DFT (LDA) gives VPt3S2Se6 (Pm) a magnetic moment per atom of 0.1 μB/atom.
hybrid DFT (HSE06) predicts that the (11-20) surface of CsGeSbBr6 (P312) (3.6 Å film) has a calculated min. direct gap of 2.981 eV.
DFT (r2SCAN) predicts that neutral Va_{Ge} (site 1 of 2) in tetragonal Ir₄BaGe₆ (I4̄2m, No. 121) (33-atom cell, from the pure elements) (remark: doubtful) has a defect formation enthalpy ΔH_f of 0.9 eV.
mBEEF predicts that cubic trimanganese silicide (Fm3̄m, No. 225) has a DOS near E_F (about ±0.4 eV) of 0.635 states/eV per atom, a spin polarization near the Fermi level of -46.05 % and a largest single-site spin moment (m_max) of 1.612 Bohr magnetons. Experimentally, it has an ordered moment of 1.7 μB (DO3, for Mn, B site, neutron diffraction).